Computed values

compound	space group	method	formation energy [eV per atom]
tetragonal Cu4MoO5	#82	r2SCAN meta-GGA	-1.08